crystal  symmetry  method  volume [Å³ per atom]
GeSi3  R-3m  LDA  21.6